First-principles data

| formula | space group | theory | remark | energy of formation [eV/atom] | expt. |
|---|---|---|---|---|---|
| KLi2SbS4 | I-42m, tetragonal | PET-OMat-S (machine-learned potential) | - | -0.88 | - |
| Pb2MgSSe2 | Imm2 | PBEsol | - | -0.76 | - |
| germania | I-4m2, tetragonal | PBEsol | - | -1.65 | GeO2 (phase not stated): formation enthalpy -580 kJ/mol, or -2.004 eV/atom (298 K) |
| ordered Rb0.5Na0.5NbO3 | Pm, monoclinic | PBEsol | doubtful: it relaxed to a cell whose proportions differ from the given one's by over 8% | -2.54 | - |
| InAl3N3P | Pm | SevenNet-0 (machine-learned potential) | - | -0.71 | - |
| Al7PSb6 | I-4m2, tetragonal | r2SCAN+D4 | - | -0.28 | - |
| Nb2W3Al | R-3m, rhombohedral | HSE06 | - | -0.06 | - |
| Na2CaPbBr6 | R3, rhombohedral | PBEsol | - | -1.63 | - |